DFT results

At the r2SCAN level, Sc$_2$CoRhGe$_2$ (space group P2$_1$/m, #11) shows a mass density of 6.88 g cm⁻³, a decomposition energy (negative if stable) of 6 meV/atom, a cohesion energy of 5.19 eV atom⁻¹ and a total density of states (TDOS) at E$_F$ of 0.37 per eV per atom.

At the r2SCAN+rVV10 level, ZnTiN2 (space group Pmc21) shows a ΔH$_f$ of -1.06 eV atom⁻¹.

At the the study of a defect in DD-RSH-CAM (with r2SCAN+rVV10's lattice and size correction) level, the $\mathrm{V_{F}}$ defect in Na$_3$CdOF$_3$ (space group P4/mmm, #123) shows an E$_C$ − E$_D$ (DD-RSH-CAM) of 1.20 eV and an absolute offset of the deepest fluorine vacancy level from the nearest band edge with the DD-RSH-CAM hybrid functional of 1.20 eV.

At the LDA level, Mo5N6 (space group P63/mcm) shows a ΔH$_f$ of -0.87 eV atom⁻¹.